First-principles data

1. Al3ScN4 (#156), (11-20) surface, 8.0-Å-thick slab: HSE06 ionization energy 5.63 eV
2. marcasite iron ditelluride (#58), (001) surface, 3.9-Å-thick slab: PBE (remark: doubtful) surface energy 0.74 J/m²